r2SCAN predicts that GaSnTi4 (P-6m2, no. 187) has a DOS near EF (about ±0.2 eV) of 0.904 states/eV per atom. PBEsol+U predicts that Ba2CuO6U (I4/m, no. 87) has a maximum spin magnetic moment on a single atom of 0.543 μ_B. MACE-MPA-0 (machine-learned potential) predicts that CoH6K2Zn (P-3m1, no. 164) (remark: without LO-TO splitting) has a top zone-centre optical mode of 1496 cm⁻¹. PBEsol predicts that Mg2Se2Sn3Te3 (Immm, no. 71) (-0.75% (001) biaxial strain) has an energy relative to the unstrained structure of 0.997 meV atom⁻¹ and a mean biaxial stress (tension positive) of -0.775 GPa.